Ba3O2F [Immm] | r²SCAN | electric field gradient Vzz at O: 0.32 ×10²¹ V/m² | asymmetry parameter of the electric field gradient at O: 0.85 | magnitude of CQ(O): 0.199 MHz | max. NQR freq. (O): 0.054 MHz | electric field gradient Vzz at F: 0.23 ×10²¹ V/m² | asymmetry parameter of the electric field gradient at F: 0.81